Simulation summary

Ga2AlSb3 (space group #44), (001) biaxial strain, ε_∥ = +3.6%, ε_⊥ = 0
functional: PBE
remark: doubtful
strain energy: 22.65 meV/atom

MoS2, sheet, +1.6% uniaxial strain in its plane, at right angles to a shortest lattice vector, other dimensions held
functional: non-SCC DFTB+LJ (tight binding)
strain energy: 3.844 meV/atom
uniaxial stress as force per unit width (positive for tension): 2.461 N/m

AlCu (space group R-3m), +1% biaxial strain in the (10-10) plane, other dimensions held
functional: CHGNet 0.3.0 (machine-learned potential)
strain energy: 2.733 meV/atom
average in-plane stress (σ_xx + σ_yy)/2 (tensile > 0): 2.954 GPa

B1 NaH, (001) biaxial strain, ε_∥ = +2%, ε_⊥ = 0
functional: PBE+D3(BJ)
strain energy: 2.044 meV/atom
average in-plane stress (σ_xx + σ_yy)/2 (tensile > 0): 1.168 GPa